Hf₃Sr₂O₈ (C2/m, monoclinic) by HSE06 → formation energy -3.44 eV/atom
Sc₃SbSe₂ (C2/c, monoclinic) by r²SCAN+rVV10 → formation energy -1.59 eV/atom
Nb₂LiO₅ (P1̄, triclinic), ISPIN = 1 by HSE06 → formation energy -2.59 eV/atom
Al₁₂Re (Im3̄, cubic) by r²SCAN → formation energy -0.14 eV/atom
Zn₃Ni₄Ti (Pmma, orthorhombic) by r²SCAN → formation energy -0.32 eV/atom
BaNiO3-type TiBaS₃ by r²SCAN+rVV10 → formation energy -1.97 eV/atom
AlCu₂ (Cmcm, orthorhombic) by r²SCAN → formation energy -0.23 eV/atom [measured: AlCu2 (phase not stated): formation enthalpy = -16.5 kcal/mol (298 K)]
Mn2Pd3 (I4/mmm) by revTPSS → formation energy -0.31 eV/atom
Ruddlesden-Popper Sr2TiO4 (I4/mmm) by r²SCAN+rVV10 → formation energy -3.42 eV/atom [measured: formation enthalpy = -2287.8 kJ/mol (tetragonal, 298 K)]
SnGaNi (F4̄3m, cubic) by r²SCAN+rVV10 → formation energy -0.26 eV/atom
Sc2Si (Pnma) by optB86b-vdW → formation energy -0.66 eV/atom
MgIn2SnO6 (R3) by r²SCAN → formation energy -2.07 eV/atom
Sn₂CuTb (P4/nmm, tetragonal) by r²SCAN → formation energy -0.49 eV/atom
Ti₂In₂O₇ (C2/m, monoclinic) by r²SCAN → formation energy -2.63 eV/atom
BiKO₂ (C2/c, monoclinic) by HSE06 → formation energy -1.32 eV/atom
Fe₂₃C₆ (Fm3̄m, cubic) by r²SCAN → formation energy 0.10 eV/atom